First-principles data

Task: estimate the HSEsol result for InCuSnS3 [P2_1/m].
Answer: computed smallest direct gap 1.526 eV

Q: What does PBEsol give for AlAsO4 (aluminum arsenate) [Cmcm]?
A: The mean electron mass is 0.39 m_e.

Task: estimate the PBEsol result for Cd2TiO4 [C2/m].
Answer: lowest optical phonon at the zone centre (negative if imaginary) -117.8 cm⁻¹, mean electronic relative permittivity 6.424 and long-wavelength refractive index (mean over directions) 2.534

Q: What does PBEsol+DMFT give for ordered Zr0.5Ti0.5NbN2 [Pmm2]?
A: The largest lasting moment of a d shell in the paramagnet is 0.094 μB, the largest instantaneous moment of a d shell is 1.579 μB and the mass enhancement of the quasiparticles is 1.110.

Q: What does r²SCAN give for La2Cr2O3S2 [I4/mmm] (remark: not the ground state; doubtful: two programs disagree under PBEsol)?
A: The largest spin moment on one atom is 3.263 μB.

Task: estimate the PBEsol result for MgTiAuZn [F-43m] (on the lattice of MgZrAuZn) (remark: without LO-TO splitting).
Answer: top optical phonon 232 cm-1

Q: What does r2SCAN+rVV10 give for TaGeSi [Fdd2]?
A: The volume is 15.3 Å³/atom.

Task: estimate the r²SCAN result for NbV4Ge [Cmmm].
Answer: density of states within about 0.4 eV of the Fermi level 0.944 states/eV per atom, highest zone-centre vibration of the computed cell 310.2 cm⁻¹ and energy of mixing from V5Ge and Nb5Ge in the Cmmm structure 57.65 meV/atom

Task: estimate the HSE06+BSE result for C2H6Zn [P2_1/c] (under an applied pressure of 2 GPa).
Answer: binding energy of the lowest direct exciton 1.071 eV, energy of the lowest bright exciton 4.936 eV and refractive index at 589 nm with excitons 1.971

Q: What does HSE06 give for CdSe [Fm-3m] (-1.2% biaxial strain in the (110) plane) (remark: doubtful)?
A: The computed smallest direct gap is 1.756 eV.
Measurements on unstrained CdSe (P63mc) find a band gap of 1.73 eV (bulk).

Q: What does TM give for Zr4AlGa [I422] (remark: doubtful: it includes the strain energy of another functional's geometry)?
A: The energy of formation is -0.45 eV/atom.

Q: What does MACE-MPA-0 (machine-learned potential) give for Al3GaSiO8 [Cm]?
A: The bulk modulus is 181 GPa.